DFT results

With r²SCAN+rVV10, we obtain for the reaction N-H* + PO(OMe)3 → N-PO(OMe)2* + MeOH (first ligand exchange) on β-Si$_{3}$N$_{4}$(0001) with NH$_{2}$ at 6.0 × 10¹⁴ cm⁻² and NH at 6.0 × 10¹⁴ cm⁻² (cell area 1.50 nm²) (remark: charges from the smooth valence density) a Bader charge of the reacting N atom at the transition state of -1.78 e, a Bader charge of the reacting H atom at the transition state of 0.56 e, a Bader charge of the reacting P atom at the transition state of 3.50 e and a Bader charge of the reacting O atom at the transition state of -1.19 e.

Calculations on the etch step (*NH)Si(CH3)3 + H2O(g) → *NH2 + Si(CH3)3(OH)(g) (H2O breaking the last Si-N back bond) on hydroxylated (101) face of α-cristobalite (SiO$_{2}$) bearing 4.9 Q³ silanols per nm² (cell area 1.63 nm²) with r²SCAN+rVV10 (remark: charges from the smooth valence density) yield a Bader charge of the reacting N atom at the transition state of -1.75 e, a Bader charge of the reacting Si atom at the transition state of 2.85 e, a Bader charge of the reacting O atom at the transition state of -1.34 e and a Bader charge of the reacting H atom at the transition state of 0.53 e.